initially bare hexagonal La2O3(0001), after adsorbing 0.8 HCl per nm², 1.20 nm² cell
functional: r2SCAN+rVV10
remark: from a provisional projection
mean H-O ICOHP (added H bonded to 1 O): -9.30 eV
mean H-O bond order ICOBI (added H bonded to 1 O): 0.79

HF/m-WO3(001) at a coverage of 1.8 HF per nm², starting from the clean surface, in-plane supercell area: 1.08 nm2
functional: r2SCAN+rVV10
remark: from a provisional projection
mean H-O ICOHP (added H bonded to 1 O): -9.16 eV
mean H-O bond order ICOBI (added H bonded to 1 O): 0.74